hexagonal Be (P6$_3$/mmc), in shear on (0001) along [2-1-10], other stresses relaxed
functional: RPBE
true (Cauchy) shear stress when sheared by 17.5%: 18.7 GPa
true (Cauchy) shear stress when sheared by 19.2%: 18.2 GPa
true (Cauchy) shear stress when sheared by 21%: 17.0 GPa

cubic NiAl (Pm$\bar{3}$m), under a constant hydrostatic pressure of 4 GPa, in shear on (110) along [001], other stresses relaxed, stress and strain counted from the hydrostatic state
functional: PBEsol
true (Cauchy) shear stress when sheared by 1.4%: 1.87 GPa
true (Cauchy) shear stress when sheared by 3.5%: 4.65 GPa
true (Cauchy) shear stress when sheared by 7%: 9.04 GPa
true (Cauchy) shear stress when sheared by 10.5%: 12.8 GPa
true (Cauchy) shear stress when sheared by 14%: 15.6 GPa
true (Cauchy) shear stress when sheared by 17.5%: 17.5 GPa

monoclinic Cu$_6$Sn$_5$ (C2/c), η′-phase structure, axes b < c < a, β = 98°, in shear on (100) along [010], other stresses relaxed
functional: RPBE
true (Cauchy) shear stress when sheared by 1.4%: 0.45 GPa
true (Cauchy) shear stress when sheared by 3.5%: 1.09 GPa
true (Cauchy) shear stress when sheared by 7%: 2.11 GPa
true (Cauchy) shear stress when sheared by 10.5%: 3.19 GPa
true (Cauchy) shear stress when sheared by 14%: 4.09 GPa
true (Cauchy) shear stress when sheared by 17.5%: 4.45 GPa

TiAl (P4/mmm), L10 structure, in shear on (001) along [110], other stresses relaxed
functional: PBEsol
true (Cauchy) shear stress when sheared by 1.4%: 1.68 GPa
true (Cauchy) shear stress when sheared by 3.5%: 4.16 GPa
true (Cauchy) shear stress when sheared by 7%: 8.03 GPa
true (Cauchy) shear stress when sheared by 10.5%: 11.4 GPa
true (Cauchy) shear stress when sheared by 14%: 14.0 GPa
true (Cauchy) shear stress when sheared by 17.5%: 15.8 GPa

SiO2 (P41212), α-cristobalite structure, in shear on (011) along [100], other stresses relaxed
functional: RPBE
true (Cauchy) shear stress when sheared by 1.4%: 0.49 GPa
true (Cauchy) shear stress when sheared by 3.5%: 1.23 GPa
true (Cauchy) shear stress when sheared by 7%: 2.44 GPa
true (Cauchy) shear stress when sheared by 10.5%: 3.62 GPa
true (Cauchy) shear stress when sheared by 14%: 4.77 GPa
true (Cauchy) shear stress when sheared by 17.5%: 5.90 GPa

SrF2 (Fm-3m), fluorite-type structure, in shear on (001) along [110], other stresses relaxed
functional: PBEsol
true (Cauchy) shear stress when sheared by 21%: 5.46 GPa

hexagonal MoS$_2$ (P6$_3$/mmc), 2H polytype, in shear on (10-10) along [-12-10], other stresses relaxed
functional: r2SCAN+rVV10
true (Cauchy) shear stress when sheared by 1.4%: 1.20 GPa
true (Cauchy) shear stress when sheared by 3.5%: 2.96 GPa
true (Cauchy) shear stress when sheared by 7%: 5.70 GPa
true (Cauchy) shear stress when sheared by 10.5%: 8.05 GPa
true (Cauchy) shear stress when sheared by 14%: 9.82 GPa

cubic Ni (Fm$\bar{3}$m), in shear on (111) along [-1-12], other stresses relaxed
functional: PBEsol
remark: past the first instability in PBEsol
true (Cauchy) shear stress when sheared by 17.5%: 15.7 GPa
true (Cauchy) shear stress when sheared by 21%: 17.4 GPa
true (Cauchy) shear stress when sheared by 24.5%: 18.1 GPa
true (Cauchy) shear stress when sheared by 28%: 18.0 GPa
true (Cauchy) shear stress when sheared by 31.5%: 17.2 GPa

hexagonal TiSi$_2$ (P6$_2$22), C40 structure, in shear on (0001) along [01-10], other stresses relaxed
functional: PBEsol
true (Cauchy) shear stress when sheared by 21%: 13.5 GPa
true (Cauchy) shear stress when sheared by 24.5%: 14.7 GPa
true (Cauchy) shear stress when sheared by 25.4%: 14.7 GPa
true (Cauchy) shear stress when sheared by 26.2%: 14.2 GPa
true (Cauchy) shear stress when sheared by 28%: 13.8 GPa

cubic Al$_3$Sc (Pm$\bar{3}$m), L12 structure, in shear on (001) along [100], other stresses relaxed
functional: RPBE
true (Cauchy) shear stress when sheared by 1.4%: 0.99 GPa
true (Cauchy) shear stress when sheared by 3.5%: 2.40 GPa
true (Cauchy) shear stress when sheared by 7%: 4.49 GPa
true (Cauchy) shear stress when sheared by 10.5%: 6.12 GPa
true (Cauchy) shear stress when sheared by 14%: 6.93 GPa
true (Cauchy) shear stress when sheared by 17.5%: 7.64 GPa

cubic BaF$_2$ (Fm$\bar{3}$m), fluorite-type structure, in shear on (111) along [11-2], other stresses relaxed
functional: r2SCAN
remark: past the peak, where the crystal may have given way; past the first instability in r2SCAN
true (Cauchy) shear stress when sheared by 35.9%: 6.48 GPa

InP (F-43m), ordered alloy with Si on 1 of 8 In sites, neutral In7SiP8 cell of symmetry F-43m, in shear on (111) along [11-2], other stresses relaxed
functional: r2SCAN
true (Cauchy) shear stress when sheared by 38.5%: 3.62 GPa
true (Cauchy) shear stress when sheared by 39.4%: 3.61 GPa

cubic PtAl$_2$ (Fm$\bar{3}$m), fluorite-type structure, under a constant hydrostatic tension of 2 GPa, in shear on (001) along [110], other stresses relaxed, stress and strain counted from the hydrostatic state
functional: RPBE
true (Cauchy) shear stress when sheared by 1.4%: 0.62 GPa
true (Cauchy) shear stress when sheared by 3.5%: 1.46 GPa
true (Cauchy) shear stress when sheared by 7%: 2.97 GPa
true (Cauchy) shear stress when sheared by 10.5%: 4.37 GPa

cubic AlAs (F$\bar{4}$3m), in shear on (001) along [110], other stresses relaxed
functional: PBEsol
true (Cauchy) shear stress when sheared by 21%: 9.44 GPa
true (Cauchy) shear stress when sheared by 24.5%: 10.3 GPa
true (Cauchy) shear stress when sheared by 28%: 10.9 GPa
true (Cauchy) shear stress when sheared by 29.9%: 10.9 GPa
true (Cauchy) shear stress when sheared by 31.5%: 10.9 GPa
true (Cauchy) shear stress when sheared by 33.2%: 10.6 GPa

cubic ZnS (F$\bar{4}$3m), in shear on (111) along [11-2], other stresses relaxed
functional: PBEsol
true (Cauchy) shear stress when sheared by 56%: 5.24 GPa